First-principles data

| Crystal | Space group | Theory | G [GPa] | Modulus of elasticity [GPa] | Poisson ratio (ν) | Mass per unit volume [g/cc] | Modulus of hydrostatic compression [GPa] | Ranganathan–Ostoja-Starzewski anisotropy index |
|---|---|---|---|---|---|---|---|---|
| BiSb7 | Pm | r2SCAN+rVV10 | 24.8 | 61.4 | 0.23 | 7.02 | 34.6 | 2.9 |